Computed values

Chevrel-phase YbMo6S8 by r2SCAN meta-GGA → states at the Fermi level 0.79 per eV per atom
strontium copper silver antimonide SrCu2AgSb2 in P-3m1 by r2SCAN meta-GGA → states at the Fermi level 0.48 per eV per atom
Sr2AgIn12 intermetallic in P4/nbm by r2SCAN meta-GGA → states at the Fermi level 0.36 per eV per atom
YbAu2In4 intermetallic in P21/m by r2SCAN meta-GGA → states at the Fermi level 0.39 per eV per atom
ZrNi4Zn3 intermetallic in Pmma by r2SCAN meta-GGA → states at the Fermi level 0.34 per eV per atom
barium platinum indium germanide Ba2Pt6InGe in C2/m by r2SCAN meta-GGA → states at the Fermi level 0.33 per eV per atom
Ba3O2F in Immm by r2SCAN meta-GGA → states at the Fermi level 0.26 per eV per atom
Cu6Ga6Sn in Immm by r2SCAN meta-GGA → states at the Fermi level 0.30 per eV per atom
C15 LaRu2 by r2SCAN meta-GGA → states at the Fermi level 1.08 per eV per atom
ScFePt2 intermetallic in P4/mmm by r2SCAN meta-GGA → states at the Fermi level 0.34 per eV per atom
Y2PdAu8 intermetallic in Immm by r2SCAN meta-GGA → states at the Fermi level 0.38 per eV per atom
ruthenium niobium germanide Ru2NbGe in I4/mmm by r2SCAN meta-GGA → states at the Fermi level 0.41 per eV per atom
scandium copper silicide Sc2CuSi3 in Fmmm by r2SCAN meta-GGA → states at the Fermi level 0.29 per eV per atom
Zr6C4Sb in Cmcm by r2SCAN meta-GGA → states at the Fermi level 0.19 per eV per atom
Mg6Ag2Zn intermetallic in P-3m1 by r2SCAN meta-GGA → states at the Fermi level 0.29 per eV per atom
ordered V2Ge0.5Si0.5C in P-6m2 by r2SCAN meta-GGA → states at the Fermi level 0.57 per eV per atom